We ran r2SCAN on a single He atom inserted into amorphous TaN (ensemble average over cells) (remark: not checked against measurements; a learned potential made the glass) and found that its zero-point correction to the solution energy at the most stable site (from He gas) is 0.07 eV.